crystal & symmetry & system & functional & result & experiment \\
\hline
K1 Na1 O4 Zn3 & Cm & - & r2SCAN meta-GGA & E$_{f}$ -1.6 eV atom⁻¹ & - \\
ε-titanium(II) oxide & - & - & the RPA on formation and cohesion (on r²SCAN's orbitals) & RPA atomization energy per atom 6.24 eV atom⁻¹ & TiO (phase not stated): cohesive energy = 1238.8 kJ/mol (enthalpy of atomisation at 298.15 K) \\
Ta$_{2}$Si (ditantalum silicide) & I4/mcm & (112) surface plane & r2SCAN meta-GGA & γ$_{surf}$ 2.7 J m-2 & - \\
Ge5 Ru3 Sm2 & Ibam & - & r²SCAN+rVV10 & incompressibility 152 GPa & - \\
C1 Mo1 Nb1 & Fdd2 & - & r2SCAN meta-GGA & density 8.46 g/cc; ΔE vs. competing phases 85 meV atom⁻¹; cohesive energy of the solid 6.92 eV atom⁻¹; electronic DOS g(E$_{F}$) 0.46 per eV per atom & - \\
CaTiO$_{3}$ (calcium titanium oxide) & R$\bar{3}$ & non-spin-polarized & r2SCAN meta-GGA & E$_{f}$ -3.4 eV atom⁻¹ & CaTiO3 (orthorhombic perovskite, Pnma): formation enthalpy = -1660.6 kJ/mol (298 K) \\
Lu2 Mn1 Sn2 & P4/mbm & - & r2SCAN meta-GGA & density 8.96 g/cc; ΔE vs. competing phases 59 meV atom⁻¹; cohesive energy of the solid 4.19 eV atom⁻¹; electronic DOS g(E$_{F}$) 0.42 per eV per atom & - \\
BaAgP & P63/mmc & - & r²SCAN+rVV10 & net magnetic moment μ 0.0 μ_B/atom & - \\